{"compound": "PCl3 adsorbed on bare Co(0001)", "system": "coverage 1.19 per nm², intact", "method": "vdW-DF2", "remark": "at best metastable, as a reacted form is lower in r2SCAN+rVV10", "shortest P-Co bond length between adsorbate and surface [angstrom]": 2.15}
{"compound": "PH3 adsorbed on Si-terminated CoSi2(111)", "method": "rev-vdW-DF2", "minimum adsorbate–surface P–Co distance [angstrom]": 2.17, "d_P–H of the adsorbed species [angstrom]": 1.43}